Simulation summary

YMn₂Ga₂C (P4/mmm) by r2SCAN => 11 component of the elastic stiffness tensor in Voigt notation 226 GPa, 12 component of the elastic stiffness tensor in Voigt notation 55.5 GPa, 13 component of the elastic stiffness tensor in Voigt notation 68.9 GPa, 33 component of the elastic stiffness tensor in Voigt notation 198 GPa, 44 component of the elastic stiffness tensor in Voigt notation 75.0 GPa, 66 component of the elastic stiffness tensor in Voigt notation 82.6 GPa
Ca₂Pt₆ZnB (R3̄m) by r2SCAN => volume per atom 17.7 Å³ per atom
Cu₂Mg₃Si₄O₁₄ (C2/c) by r2SCAN => electron DOS effective mass 5.4 m_e, effective density of states in the conduction band at 300 K 3.1e+20 cm^-3, splitting between the lowest and second-lowest conduction bands 0.17 eV, effective hole mass 8.9 m_e, DOS effective mass m*_DOS (holes) 11 m_e, effective DOS N_v (T = 300 K) 9.8e+20 cm^-3
TmCuS₂ (Pnma) by r2SCAN (remark: 4f levels left out) => hull distance 0.0 meV/atom, D_calc 6.17 g cm⁻³